Simulation summary

1. dried non-crystalline SiO2 featuring exposed, strained Si sites and free OH groups at an areal density of 1.4 nm⁻², SnCl4 adsorbed, 1.45 nm² supercell: rev-vdW-DF2//r2SCAN+rVV10 (remark: not checked against measurements; one patch of a glass that a learned potential made; the slab has a lower form) molecular adsorption energy (negative if bound) -0.70 eV
2. clean W(110) surface, tricarbonyl(trimethylenemethane)ruthenium adsorbed on a full inhibitor layer of butylphosphonic acid (bound by BuPO3H2 → PC4H10O3* + ½ H2; 5.4 per nm²), 1.48 nm² supercell: r2SCAN+rVV10 (remark: not checked against measurements) molecular adsorption energy (negative if bound) -0.48 eV
3. clean Mo(110) surface, triethylaluminium adsorbed on a full inhibitor layer of butanethiol (bound by BuSH → C4H9S* + ½ H2; 5.9 per nm²), less one molecule per cell,, 1.54 nm² supercell: r2SCAN+rVV10 (remark: not checked against measurements) molecular adsorption energy (negative if bound) -0.53 eV
4. amorphous Si3N4 with 4.3 NH2 and 4.3 NH per nm², RuO4 adsorbed on a full inhibitor layer of trichloro(propyl)silane (bound by Si(nPr)Cl3 + H* → SiC3H7Cl2* + HCl; 2.6 per nm²), less one molecule per cell,, 1.16 nm² cell: HSE06-D3(BJ)//r2SCAN+rVV10 (remark: not checked against measurements; one patch of a glass that a learned potential made; the slab has a lower form) molecular adsorption energy (negative if bound) -0.50 eV
5. clean Ru(0001) surface, tricarbonyl(2,3-dimethylbutadiene)ruthenium adsorbed on a full inhibitor layer of butanal (bound by butanal → C4H7O* + ½ H2; 3.8 per nm²), 1.57 nm² supercell: optB88-vdW//r2SCAN+rVV10 (remark: not checked against measurements) molecular adsorption energy (negative if bound) -0.75 eV
6. amorphous HfO2 with 6.7 OH/nm², bis(cyclopentadienyl)dimethylhafnium adsorbed on a full inhibitor layer of bis(dimethylamino)dimethylsilane (bound by SiMe2(NMe2)2 + H* → SiC4H12N* + C2H7N; 1.7 per nm²), 1.19 nm² supercell: ωB97M-V//r2SCAN+rVV10 (remark: not checked against measurements; one patch of a glass that a learned potential made) molecular adsorption energy (negative if bound) -0.76 eV
7. bare TiN(100), SiH2I2 adsorbed on a full inhibitor layer of butanethiol (bound by BuSH → C4H9S* + ½ H2; 5.6 per nm²), 1.78 nm² cell: rev-vdW-DF2//r2SCAN+rVV10 (remark: not checked against measurements; the reference layer relaxed to a lower form) molecular adsorption energy (negative if bound) -0.26 eV
8. amorphous Al2O3 with 7.2 OH/nm², H2 adsorbed on a full inhibitor layer of ethanol (bound by EtOH + OH* → C2H5O* + H2O; 5.4 per nm²), 1.11 nm² supercell: r2SCAN+rVV10 (remark: this method missed its lab check on layers' densities and losses; one patch of a glass that a learned potential made; the reference surface relaxed to a lower form; the slab has a lower form) molecular adsorption energy (negative if bound) -0.07 eV